Computed values

Formula & Symmetry & Theory & max. Brillouin FOM (n⁷p²/ρv) [10⁻⁹ m² s/kg] & Pressure dependence of the mean index of refraction d⟨n⟩/dP [10⁻³ per GPa] & max. stress optical coefficient (SOC) [per TPa] & Highest AO figure of merit for longitudinal acoustic waves [10⁻¹⁵ s³/kg] \\
\hline
RbTl2Cr3O12 & C2/m, No. 12 & r²SCAN+rVV10 & 853 & 45.35 & 25.55 & 104.31 \\